{"compound": "Co3GdB2", "space_group": "P6/mmm, no. 191", "method": "r2SCAN meta-GGA", "crystallographic density D_x [g/cm³]": 9.09, "cohesion energy [eV/atom]": 5.46, "electronic density of states at the Fermi level N(E_F) [per eV per atom]": 0.27}
{"compound": "Pd2BiO4", "space_group": "I41/a, no. 88", "method": "r2SCAN+rVV10", "crystallographic density D_x [g/cm³]": 9.38, "energy relative to the most stable decomposition products [meV per atom]": -34, "cohesion energy [eV/atom]": 4.18, "electronic density of states at the Fermi level N(E_F) [per eV per atom]": 0.55}
{"compound": "FeCs2O3", "space_group": "Cmcm, no. 63", "method": "r2SCAN+U", "crystallographic density D_x [g/cm³]": 4.56, "energy relative to the most stable decomposition products [meV per atom]": 53}
{"compound": "GaCr(BO3)2", "space_group": "R-3", "method": "r2SCAN+U", "crystallographic density D_x [g/cm³]": 4.61, "energy relative to the most stable decomposition products [meV per atom]": 0}
{"compound": "TiCl2F2", "space_group": "C2/m", "method": "r2SCAN+rVV10", "crystallographic density D_x [g/cm³]": 2.65, "energy relative to the most stable decomposition products [meV per atom]": -16, "cohesion energy [eV/atom]": 4.65}
{"compound": "ThCuRbS3", "space_group": "Cmcm, no. 63", "method": "r2SCAN meta-GGA", "crystallographic density D_x [g/cm³]": 5.00, "energy relative to the most stable decomposition products [meV per atom]": -69, "cohesion energy [eV/atom]": 4.94}
{"compound": "RuFeO4", "space_group": "I41md, no. 109", "method": "r2SCAN+U", "crystallographic density D_x [g/cm³]": 5.81, "energy relative to the most stable decomposition products [meV per atom]": -15}
{"compound": "WMnCuO6", "space_group": "P-421m, no. 113", "method": "r2SCAN meta-GGA", "crystallographic density D_x [g/cm³]": 7.16, "energy relative to the most stable decomposition products [meV per atom]": 54, "cohesion energy [eV/atom]": 5.38}